Calculated properties

| formula | symmetry | system | theory | remark | ionization energy [eV] | measured |
|---|---|---|---|---|---|---|
| AuCuF6 (11-20) | #148 | film thickness 10.6 Å | DFT-HSE06 | doubtful | 9.56 | - |
| In3AlN3P (010) | #8 | film thickness 7.1 Å | LAK | - | 4.41 | - |
| FrCuO (100) | #63 | film thickness 12.2 Å | DFT-HSE06 | - | 2.96 | - |
| RbMgBi | P4/nmm | (100) surface, 12.4 Å film | WC | - | 3.35 | - |
| WSi2O6 | C2/c | (001) surface, 4.8 Å film | DFT-HSE06 | - | 5.87 | - |
| MgZn4O5 | Immm | (010) surface, 8.5 Å film | TASK | - | 4.74 | - |
| NaBC (11-20) | #194 | film thickness 7.0 Å | HLE17 | - | 3.48 | - |
| CsHO (100) | #62 | film thickness 6.6 Å | DFT (LDA) | - | 3.80 | - |
| TaOI2 | #12 | nanosheet, 1-layer | r2SCAN+rVV10 | - | 5.28 | - |
| Cs2Ga2As2O (110) | #12 | film thickness 7.6 Å | DFT-HSE06 | - | 3.26 | - |
| In2Al3Sb5 (100) | #44 | film thickness 8.9 Å | SCAN+rVV10 | - | 4.97 | - |
| PdSnSe4 | #10 | nanosheet, 1-layer | DFT (LDA) | - | 5.79 | - |
| CrSCl | #59 | nanosheet, number of layers: 2 | DFT-HSE06 | - | 7.41 | - |
| SrCuAs (11-20) | #187 | film thickness 4.2 Å | DFT (LDA) | - | 3.30 | - |
| MgZn2S2Te (100) | #44 | film thickness 6.0 Å | r2SCAN+D4 | - | 5.36 | - |
| K2CdSnS4 | I-42m | (100) surface, 15.4 Å film | DFT-HSE06 | - | 6.74 | - |
| Ga3AlPSb3 (11-20) | #156 | film thickness 4.2 Å | DFT (LDA) | - | 5.33 | - |
| Rb5Cl4I (110) | #12 | film thickness 13.4 Å | DFT-r2SCAN | - | 5.57 | - |
| Sc3AuO6 | P-1 | (100) surface, 9.6 Å film | N12-SX | - | 6.52 | - |
| LaVNiP2 | I-4m2 | (100) surface, 7.6 Å film | DFT-HSE06 | - | 4.02 | - |
| SnGe4Si | Cm | (010) surface, 8.2 Å film, hydrogen-capped | PBEsol+D3 | - | 4.36 | - |
| SrAu2SiSe4 | I222 | (010) surface, 19.3 Å film | HISS | - | 6.06 | - |
| CrSeI | #11 | nanosheet, number of layers: 2 | DFT (LDA) | - | 5.29 | - |
| In2O3 (11-20) | #148 | film thickness 8.3 Å | DFT (LDA) | - | 6.89 | In2O3 (Ia-3): ionisation energy 8.15 eV |
| Sr2Cu2ZnO2S2 (100) | #139 | film thickness 4.0 Å | DFT-HSE06 | - | 2.72 | - |
| K2HOCl | P21/m | (100) surface, 12.1 Å film | PBEsol+D3(BJ) | - | 4.47 | - |
| Cd2ZnSeTe2 (010) | #8 | film thickness 6.6 Å | DFT (LDA) | - | 5.51 | - |
| Ca5MgS6 (010) | #12 | film thickness 11.8 Å | DFT-HSE06 | - | 4.98 | - |
| SrS3 (100) | #113 | film thickness 16.6 Å | mBEEF | - | 5.70 | - |
| KCl2 (010) | #12 | film thickness 4.3 Å | TASK | - | 6.60 | - |
| K3OBr (100) | #127 | film thickness 7.3 Å | HISS | - | 3.29 | - |
| ZnTe | P42/mnm | (100) surface, 14.8 Å film | DFT-PBEsol | - | 5.27 | ZnTe (F-43m): ionisation energy 5.79 eV |